Simulation summary

the gas-phase reaction SiMe3(OMe) + HF → SiMe2F(OMe) + CH4 by transition-state theory on ωB97M-V//PBE0-D3(BJ) (remark: not checked against measurements; the barrier from the reactants' complex may be much higher) → log10 of the rate per molecule in s⁻¹ under 100 Pa of the co-reactant (200 °C) -11.6, log10 of the rate per molecule in s⁻¹ under 100 Pa of the co-reactant (300 °C) -9.2, log10 of the rate per molecule in s⁻¹ under 100 Pa of the co-reactant (400 °C) -7.4
polar orthorhombic (Pca21) Hf0.5Zr0.5O2 with Al on 12.5% of the cation sites and compensating vacancies on 3.12% of the O sites, stress-free, one quasi-random Hf14Zr14Al4O62 cell by r2SCAN+rVV10 (remark: the polar phase is strongly distorted; a more distorted form of the stress-free polar phase is lower) → volume per cation site 32.87 Å³, mean polar displacement of the anions from their fluorite sites 0.194 Å
amorphous Si3N4 with 4.3 NH2 and 4.3 NH per nm², band of the antisymmetric N-H stretch of hydrogen-bonded NH2 bonded to Si (one mode per cell), 1.2 nm² cell by r2SCAN+rVV10 (remark: such values missed their lab check in r2SCAN+rVV10; one small patch, and a learned potential made the glass) → harmonic wavenumber 3645 cm-1, harmonic wavenumber with D in place of H 2692 cm-1
a free-standing (100) film of 6 cation layers cut from monoclinic (P21/c) ZrO2, with 1 HF taken up on each face per 28 Å² cell by HSE06 on r2SCAN+rVV10 geometries (remark: not checked against measurements; sensitive to the arrangement of H; the k-mesh can miss a band edge) → electron affinity (from the bulk band edge, mean of both faces) 3.79 eV
amorphous HfO$_{2}$ on single-layer WS$_{2}$, O atom (bonded to 1 H at 0.97 Å and 1 Hf at 1.93 Å with an angle of 124°; 1.4 Å into the amorphous HfO2 from the interface) in a stack by PBEsol ΔSCF on HSE06+D3(BJ) geometries (remark: atoms' shifts narrowly missed their lab check; one small model of the interface) → core-level O 1s binding-energy shift (relative to the mean line inside the amorphous HfO2) 0.03 eV, initial-state part of the O 1s shift (relative to the mean line inside the amorphous HfO2) -0.54 eV, final-state (screening) part of the O 1s shift (relative to the mean line inside the amorphous HfO2) 0.57 eV
pristine ruthenium (0001) substrate, O atom (in C4O4W; bonded to C, and to Ru of the surface; one of 2 alike) of the adsorbed product of the step W(CO)5* → W(CO)4* + CO* (earlier: W(CO)6 dissociates at its bond to CO), coverage 0.99 per nm² by r2SCAN ΔSCF on r2SCAN+rVV10 geometries (remark: its lab check passed, but had no case like this; the product may have lower forms) → core-level O 1s binding energy (from the Fermi level, calibrated to one measured line) 530.98 eV
α-cristobalite SiO2(101) with 4.9 single silanols per nm², etch step (*O)3Ti(OH) + HF(g) + H2O(g) → (*O)3TiF + H2O(g) + H2O(g) (HF replacing OH, with H2O as the proton's relay; Ti in place of the reacting Si atom), 1.63 nm² cell by HSE06-D3(BJ)//r2SCAN+rVV10 (remark: not checked against measurements; a lower adsorbed state, with the proton already passed, may exist) → co-adsorption energy of both molecules before reaction (negative if bound) -1.37 eV
amorphous In-Ga-Zn oxide (In:Ga:Zn = 5:1:3), O atom (bonded to 3 In and 1 Zn; 3.86 Å from the defect) at interstitial H (charge -1; as H on metal; nearest metals In at 1.8 Å, Ga at 2.0 Å, Ga at 2.6 Å, Zn at 2.8 Å and In at 3.4 Å) by r2SCAN meta-GGA (remark: not checked against measurements; a learned potential made the glass; usually not the lowest form at this charge; without the cell's charged background, about 0.2 eV higher per unit of positive charge; with the core hole its sign may differ) → initial-state O 1s binding-energy shift (relative to its element's mean in the defect-free film) -0.13 eV, initial-state O 1s binding-energy shift (relative to the same atom without the defect) -0.04 eV
gaseous Ir(EtCp)(C2H4), name: (ethylcyclopentadienyl)(ethylene)iridium by r2SCAN-D4//ωB97X-D3(BJ) (remark: not checked against measurements) → vertical ionization energy 6.86 eV, adiabatic ionization energy 6.58 eV, vertical electron affinity 0.58 eV, adiabatic electron affinity 0.86 eV, anion vertical detachment energy 1.14 eV
gaseous IrF4 by PBE0-D3(BJ) → Ir-F distance (centre to ligand) 1.830 Å, intrinsic atomic orbital charge on the central Ir 1.83 e, Bader charge on the central Ir 2.10 e
c-Si, complex of interstitial N and interstitial N, charge 0 by r2SCAN meta-GGA (remark: such values missed their lab check; one k-point can split like atoms by about 0.3 eV; the frozen core may make Si's shifts 10 to 20% too large) → initial-state Si 2p binding-energy shift from the perfect crystal (mean over 2 atoms 1.2 Å from the defect's centre) 0.46 eV, initial-state Si 2p binding-energy shift from the perfect crystal (mean over 2 atoms 3.0 Å from the defect's centre) 0.31 eV, initial-state Si 2p binding-energy shift from the perfect crystal (mean over 4 atoms 3.1 Å from the defect's centre) -0.24 eV, initial-state Si 2p binding-energy shift from the perfect crystal (one atom 4.1 Å from the defect's centre) -0.18 eV, initial-state Si 2p binding-energy shift from the perfect crystal (mean over 3 atoms 4.2 Å from the defect's centre) -0.19 eV, initial-state Si 2p binding-energy shift from the perfect crystal (mean over 2 atoms 4.7 Å from the defect's centre) 0.14 eV
RuCp2 adsorbed on hydroxylated monoclinic HfO2(001), with 7.6 bridging OH per nm², coverage 0.95 per nm², intact by RPBE-D3//r2SCAN+rVV10 (remark: not checked against measurements) → adsorption energy (negative if bound) -0.74 eV
c-BAs, complex of interstitial H and interstitial H, charge 0 by r2SCAN meta-GGA (remark: such values missed their lab check, which had only other elements) → initial-state B 1s binding-energy shift from the perfect crystal (one atom 0.2 Å from the defect's centre) -1.10 eV, initial-state B 1s binding-energy shift from the perfect crystal (mean over 3 atoms 3.0 Å from the defect's centre) -0.08 eV, initial-state B 1s binding-energy shift from the perfect crystal (mean over 3 atoms 3.9 Å from the defect's centre) 0.04 eV
adsorbate-free Ge(001)-(2×1) strained biaxially by −3.0% in the surface plane, neutral As atom on Ge's site, 1.20 nm² cell by HSE06-D3(BJ)//r2SCAN+rVV10 (remark: r2SCAN+rVV10 missed its lab check) → segregation energy from the ninth atomic layer to the top atomic layer (negative if favourable) -1.23 eV, segregation energy from the ninth atomic layer to the second atomic layer (negative if favourable) -0.58 eV, segregation energy from the ninth atomic layer to the third atomic layer (between the dimer rows) (negative if favourable) -0.25 eV, segregation energy from the ninth atomic layer to the third atomic layer (under a dimer row) (negative if favourable) -0.56 eV, segregation energy from the ninth atomic layer to the fourth atomic layer (between the dimer rows) (negative if favourable) -0.26 eV, segregation energy from the ninth atomic layer to the fourth atomic layer (under a dimer row) (negative if favourable) -0.48 eV
low-k organosilicate glass (SiCOH) with a 2:3 CH3:Si ratio (Si$_{27}$C$_{18}$O$_{45}$H$_{54}$ supercell), reaction Si-CH3 + H2S → Si-SH + CH4 of one molecule with one Si-CH3 bond, at one 1.83 Å bond picked for a low transition state, with the attacked Si bonded to 3 O and 1 C, and the leaving C to 3 H and 1 Si at angles of 111°, 111° and 111° to the bond by r2SCAN+rVV10 (remark: barely checked against measurements; the glass is a bond-switching model; probably about 0.2 eV too low, to judge by coupled cluster on molecules) → transition-state energy (relative to the free gas and the empty glass) 1.97 eV, activation barrier (from the molecule's lowest state beside the bond) 2.17 eV
β-Ga2O3 (space group C2/m), Al on Ga's site next to a vacancy of Ga, charge -1, spin 1, on the Ga site with 4 O at a mean 1.84 Å and the Ga site with 4 O at a mean 1.84 Å, about C2h symmetry, nucleus: Ga with 4 O at 1.82 to 1.86 Å, 4.28 Å from the atom with the most spin, mean of 2 alike by PBEsol on HSE06 geometries → quadrupole coupling eQVzz/h of ⁶⁹Ga 15.0 MHz, net spin on the atom (in its Voronoi cell) 0.000 electrons
the reaction Al(N(CH3)2)F2* → Al(N(CH3)2)F* + F* on Al-terminated RuAl(100) by RPBE//rev-vdW-DF2 (remark: this method puts whole depositions too far uphill) → reaction energy (each species adsorbed separately) 0.66 eV
GaInZnO$_{4}$ (space group R3m, No. 160), substitutional Na impurity at the In site, ordered model, charge -2, no free-carrier scattering, 1e20 defects/cm³, averaged over directions by r2SCAN + T-matrix and Boltzmann transport (remark: this method missed its lab check on dopants that give free carriers; the defect's scattering is probably a little low; the change in the bonds probably reaches beyond the atoms calculated; the real, disordered material conducts heat much less well; probably a little high, from the phonon mesh) → reduction of the lattice thermal conductivity at 300 K 15 %, added thermal resistivity at 300 K 7.1 m K/kW
monoclinic HfO$_{2}$, space group P21/c, with La on 6.25% and Nb on 6.25% of cation sites, clamped to the polar phase's (001) plane at -2% biaxial strain, in its own lowest orientation, one quasi-random Hf28La2Nb2O64 cell by r2SCAN+rVV10 → volume per cation site 33.93 Å³, mean in-plane stress (positive if tensile) -9.6 GPa
wurtzite ZnO (space group P6$_{3}$mc, No. 186), substitutional Nb impurity at the Zn site, charge +3, no free-carrier scattering, 1e20 defects/cm³, averaged over directions by PBEsol (partly with r2SCAN force constants) + T-matrix and Boltzmann transport (remark: the same calculation in r2SCAN missed its lab check on dopants that give free carriers; the defect's scattering is probably a little low; the change in the bonds probably reaches beyond the atoms calculated) → reduction of the lattice thermal conductivity at 300 K 49 %, added thermal resistivity at 300 K 21 m K/kW
SiCl$_{2}$F_ads → SiClF_ads + Cl_ads on silicon-terminated tetragonal MoSi$_{2}$(112) by optB88-vdW//rev-vdW-DF2 (remark: not checked against measurements) → reaction energy (each species adsorbed separately) -0.18 eV
gaseous ZrFCl⁻, doublet, anion of: chlorofluorozirconium by B2GP-PLYP-D3(BJ)//ωB97X-D3(BJ) (remark: a ground state's spin is unsure) → electronic energy of the quartet relative to the doublet 0.44 eV
amorphous Ga-Zn-O with Ga:Zn = 1:5, O atom (neighbours Ga at 1.84 Å (which has 3 O), Zn at 1.89 Å (4 O), Zn at 2.01 Å (4 O), Zn at 2.41 Å (4 O); 2.44 Å from the defect) at an O vacancy (charge +1; the missing O was bonded to 1 Ga and 3 Zn; nearest metals Ga at 1.7 Å, Zn at 1.9 Å, Zn at 2.2 Å, Zn at 2.7 Å and Zn at 3.3 Å) by LAK on r2SCAN geometries (remark: not checked against measurements; a learned potential made the glass; the structure isn't a minimum in HSE06; this form is never the stable one in HSE06) → isotropic ¹⁷O hyperfine coupling -27.8 MHz, principal ¹⁷O hyperfine value (smallest in size) -15.7 MHz, principal ¹⁷O hyperfine value (middle in size) -15.9 MHz, principal ¹⁷O hyperfine value (largest in size) -51.8 MHz
Mo (space group Im$\bar{3}$m, No. 229), freestanding [100]-oriented nanowire, 1.26 nm in diameter,, 25 atoms per repeat, 300 K, current along the wire by RPBE on rescaled r2SCAN geometries (remark: not checked against measurements) → ballistic conductance 23.0 G₀, ballistic conductance per cross-sectional area 1.41 ×10¹⁵ S/m², ratio to the bulk's ballistic conductance per area 1.13, ratio to the bulk's conductivity (at the same constant relaxation time) 0.746
zinc-blende GaAs (space group F$\bar{4}$3m, No. 216), substitutional Cr impurity at the Ga site, charge -1, 4 unpaired electrons by HSE06 hybrid DFT (remark: rough, as its electronic state depends on the k-points) → on-site force constant of Cr (softest direction) 7.5 eV/Å², on-site force constant of Cr (intermediate direction) 9.5 eV/Å², on-site force constant of Cr (stiffest direction) 9.6 eV/Å²
pristine tungsten (110) substrate, C atom (bonded to O and Ru, and to 3 W of the surface; one of 3 alike) of intact adsorbed tricarbonyl(2,3-dimethylbutadiene)ruthenium, coverage 0.88 per nm² by RPBE ΔSCF on r2SCAN+rVV10 geometries (remark: its lab check passed, but had no case like this; at best metastable, as a reacted form is lower) → core-level C 1s binding energy (from the Fermi level, calibrated to one measured line) 284.79 eV
isolated system of one neutral fluorine atom and one neutral magnesium atom, lowest electronic state found, head-on collision, by centre-of-mass energy by scalar-relativistic PBE0 (remark: not checked against measurements) → distance of closest approach (at 1000 eV) 0.315 Å, distance of closest approach (at 3000 eV) 0.1838 Å
abstraction MoO$_{2}$Cl$_{2}$(g) + H(g) → MoO$_{2}$Cl(g) + HCl(g) by ωB97M-V//ωB97X-D3(BJ) → Eckart tunneling factor at the highest transition state (100 °C) 1.1, Eckart tunneling factor at the highest transition state (200 °C) 1.1, Eckart tunneling factor at the highest transition state (300 °C) 1, Eckart tunneling factor at the highest transition state (400 °C) 1
amorphous hydrogenated silicon with 10 at.% hydrogen content (simulated as H$_{12}$Si$_{108}$), reaction Si-H + HF → Si-F + H2 of one molecule with one Si-H bond, at one 1.49 Å bond picked as typical, with the attacked Si bonded to 2 H and 2 Si, and the leaving H to 1 Si by rev-vdW-DF2 on r2SCAN+rVV10 geometries (remark: the same calculation in r2SCAN+rVV10 missed its lab check on reaction energies; a learned potential made the glass; some cells of the glass have a lower form) → reaction energy (from the free gas and the empty glass, with the by-product removed to the gas, negative if favourable) -0.91 eV
the gas-phase dissociative ionization e⁻ + MoO(Me-amd)2 → Mo(Me-amd)2 + O⁺ + 2 e⁻, Me-amd: N,N'-dimethylacetamidinato by B2GP-PLYP-D3(BJ)//ωB97X-D3(BJ) (remark: not checked against measurements) → thermochemical threshold energy at 0 K 20.91 eV
the aqueous reaction Si(OH)3(CH3) + HF → SiF(OH)2(CH3) + H2O, undissociated molecules at 1 mol/L in pure water, no explicit solvent by ωB97M-V/SMD//B3LYP-D4 (remark: checked against only a few measurements; the continuum hydrates HF too weakly) → Gibbs energy of reaction at 25 °C -39.5 kJ/mol, electronic energy of reaction -47.2 kJ/mol
glassy phosphosilicate network of composition Si$_{32}$P$_{4}$O$_{74}$ with 0.125 P atoms per Si, reaction Si-O + H2 → Si-H + H-O of one molecule with one Si-O bond, at one 1.63 Å bond picked for a low transition state, with the attacked Si bonded to 4 O, and the leaving O to 2 Si at an angle of 132° to the bond by transition-state theory on r2SCAN+rVV10 (remark: not checked against measurements; the glass is a bond-switching model; no tunnelling or back reaction) → log10 of the prefactor in s⁻¹ (including the zero-point term, 900 °C) 10.6